AuCdIn8 [C222] / PET-OMat-S (machine-learned potential) (remark: without LO-TO splitting) / top optical phonon 122 cm-1
Rb2S3 [Cmc21] / DFT (PBE) / longest distance from Rb to its first shell of neighbours 3.836 Å
Na2CuClBr2 [P3m1], at the lattice parameters of Ag2CuClBr2 / DFT (PBE) / hole mass (harmonic mean over directions) 2.411 m_e
Ag2NiSn [F-43m] / WC / theoretical band gap 0.00 eV
TaTi3Si4 [Pmmm], at 3 GPa / RPBE / density of states within about 0.2 eV of the Fermi level 0.580 states/eV per atom
ZrWGe2 [P-6m2] / DFT (PBE) / energy of formation 0.04 eV/atom
yttrium orthoaluminate (YAlO3) [R-3c] / HSE06@PBE / theoretical smallest direct gap 7.008 eV
Pb3CdSe4 [C2/m], +3% biaxial strain parallel to (100), zero out-of-plane strain / GFN1-xTB (tight binding) / energy relative to the unstrained cell 20.59 meV/atom / mean in-plane stress, positive in tension 3.909 GPa
LiMnRhO4 [Imma], uniaxial [100] strain of -1% / DFT (PBEsol) (remark: doubtful: the gap is so narrow that the bands may be inverted) / hole mass (harmonic mean over directions) 1.394 m_e
NbMoTe4 [Pmma], 2 GPa / DFT-LDA (remark: doubtful) / density of states within about 0.4 eV of the Fermi level 0.529 states/eV per atom
HfTiSe4 [Pc], at the lattice parameters of HfTiS4 / DFT (PBE) / mean distance to the nearest neighbour 2.485 Å / mean distance from the Se site to its first shell of neighbours 2.593 Å
InGa2AlO6 [Cm] / DFT (PBEsol) (remark: doubtful) / hole mass (harmonic mean over directions) 5.210 m_e
wurtzite aluminum arsenide / r2SCAN meta-GGA / density 3.699 g/cm³ / mean distance to the nearest neighbour 2.456 Å / lattice constant a 4.005 Å / lattice constant c 6.588 Å / mean distance from the As site to its 4 nearest neighbours 2.458 Å; vs measured: AlAs (F-43m): density 3.729 g/cm³ (300 K)
ScLuAl2O6 [Pmma], at 4 GPa / DFT (PBE) / theoretical band gap 3.77 eV
Ge2Si3C5 [R3m] / rev-vdW-DF2 / lattice constant a 2.991 Å / lattice constant c 46.53 Å / density 4.002 g/cm³ / mean distance to the nearest neighbour 1.815 Å
hexagonal close-packed lanthanum / DFT (PBEsol) (remark: without LO-TO splitting) / top optical phonon 80 cm-1